First-principles data

DFT (PBE) gives BaSnN3 (barium tin nitride) in Pm-3m (at 3 GPa) a volume per atom of 15.4 Å³/atom.
DFT-LDA predicts that an atomically thin sheet of Hf1 Se1 Te1 (in the unit cell of WSeTe) has a theoretical band gap of 0.00 eV.
SevenNet-0 (machine-learned potential) gives intermetallic CoPdCu in P-3m1 (under biaxial strain of +0.75% in the (0001) plane) an energy difference ΔE with respect to the unstrained lattice of 1.333 meV/atom and an average of the two in-plane principal stresses (tension taken as positive) of 2.115 GPa.
PET-OMat-S (machine-learned potential) predicts that intermetallic CoNi2Fe3 in P3m1 has a Voigt–Reuss–Hill shear modulus of 59.17 GPa and an E_Hill of 160.1 GPa.
PW91 predicts that Ti2V in P-6m2 has an E_f of 0.09 eV per atom.
DFT (PBEsol) predicts that LiCuInS3 (lithium copper indium sulfide) in Imm2 (at 4.5 GPa) has a density of states N(E) averaged over approximately E_F ± 0.2 eV of 0.339 states/eV per atom.
HSE06 hybrid DFT predicts that an atomically thin sheet of ordered HfS0.5Se1.5 has an EA of 4.77 eV.
DFT (PBEsol) gives Au3Se2 (gold selenide) in P4mm a density of states N(E) averaged over approximately E_F ± 0.2 eV of 0.505 states/eV per atom.
DFT (PBEsol) gives Co2Ni2Ag in R-3m an E_f of 0.23 eV per atom.
PET-MAD-S 1.6 (machine-learned potential) predicts that Cd2ZnTe3 in Imm2 (remark: without LO-TO splitting) has a top zone-centre optical mode of 173 cm^-1.
DFT (PBEsol) predicts that RuS2 (ruthenium sulfide) in Pa-3 (in the unit cell of FeS2) has a lowest zone-centre optic mode frequency (negative when imaginary) of 207.5 cm^-1.
DFT (PBE) predicts that Ge2 O8 Si1 W1 in Immm (under biaxial strain of +2.4% in the (001) plane) has a density of states N(E) averaged over approximately E_F ± 0.4 eV of 0.229 states/eV per atom, an energy difference ΔE with respect to the unstrained lattice of 16.24 meV/atom and an average of the two in-plane principal stresses (tension taken as positive) of 10.59 GPa.
rev-vdW-DF2 gives ordered TiS0.5Se1.5 in P3m1 (remark: without LO-TO splitting) a top zone-centre optical mode of 349 cm^-1.
PBE+D3 predicts that beta-LiPb in Pm-3m has an elastic stiffness c44 of 17.17 GPa, a Poisson's ratio (Hill) of 0.319, a longitudinal acoustic velocity (polycrystalline average) of 2.645 km s⁻¹, a transverse sound velocity v_t of the polycrystalline aggregate of 1.364 km s⁻¹ and a θ_D from the mean sound velocity of 162.8 K.
r2SCAN+rVV10 gives cubic CoO in Fm-3m (remark: not the ground state) a density of states N(E) averaged over approximately E_F ± 0.2 eV of 1.795 states/eV per atom, an average Fermi velocity of 0.895 10⁵ m/s, a near-E_F spin polarization of -99.25 % and a max. atomic spin moment m_s of 2.689 Bohr magnetons. In experiments on CoO (Fm-3m), the ordered moment is 3.8 μB (rock salt, for Co).
DFT-LDA predicts that HfZrSe4 in Cmmm (remark: doubtful: it includes the strain energy of another functional's geometry) has an E − E(P-4m2) of -88.49 meV/atom.
DFT (PBEsol) predicts that an atomically thin sheet of Bi1 O4 S4 Sc1 Ta2 has a mean NN distance of 2.177 Å, an out-of-plane distance between the outermost atoms of 2.643 Å, a cell parameter a of 6.786 Å, a lattice parameter b of 12.96 Å and a Sc-site bond length averaged over the 3 nearest neighbours of 2.163 Å.
PW91 predicts that Ge1 S1 in P63/mmc has a density of states N(E) averaged over approximately E_F ± 0.2 eV of 0.126 states/eV per atom.
PBE+D3(BJ) predicts that TlGaSeTe in P3m1 has a density of 6.618 g cm⁻³, a mean NN distance of 2.671 Å, a cell parameter a of 4.094 Å, a cell parameter along the c axis of 16.62 Å and a Tl-site bond length averaged over the 4 nearest neighbours of 2.766 Å.
SevenNet-0 (machine-learned potential) gives Hf2 N2 Se1 in P-3m1 (in the unit cell of Hf2N2S) an elastic stiffness c44 of 61.07 GPa, a Poisson's ratio (Hill) of 0.368, a longitudinal acoustic velocity (polycrystalline average) of 5.140 km s⁻¹, a transverse sound velocity v_t of the polycrystalline aggregate of 2.347 km s⁻¹ and a θ_D from the mean sound velocity of 324.1 K.
DFT (PBEsol) predicts that ordered Sc0.75In0.25N in C2/m (under biaxial strain of +2% in the (001) plane) has a volume per atom of 11.8 Å³/atom.
DFT (PBEsol) gives intermetallic Ni3Cu3Sn2 in Pm an E_f of -0.12 eV per atom.
DFT (PBEsol) gives Rb2Se3 (rubidium selenide) in Cmc21 a distance from rubidium to the furthest atom in its first coordination sphere of 3.935 Å.
DFT (PBE) predicts that an atomically thin sheet of TiSe2 (titanium selenide) (in-plane strain: +0.5%, biaxial) has a workfunction of 5.35 eV.